First-principles data

1. RbMn3Sb5 (P6/mmm): r2SCAN+rVV10 electrons per atom (filled shells, Rb 4p) 6.0, band centre from the Fermi level (filled shells, Rb 4p) -12.35 eV, electrons per atom (filled shells, Mn 3d) 5.8, band centre from the Fermi level (filled shells, Mn 3d) -2.41 eV, electrons per atom (filled shells, Sb 5s) 1.8, band centre from the Fermi level (filled shells, Sb 5s) -9.43 eV
2. Mn2RhO6 (P-31m, trigonal): r2SCAN+U+rVV10 electrons per atom (filled shells, Mn 3d) 4.8, band centre from the valence band top (filled shells, Mn 3d) -4.60 eV, electrons per atom (filled shells, Rh 4d) 6.9, band centre from the valence band top (filled shells, Rh 4d) -3.35 eV, electrons per atom (filled shells, O 2p) 4.8, band centre from the valence band top (filled shells, O 2p) -3.75 eV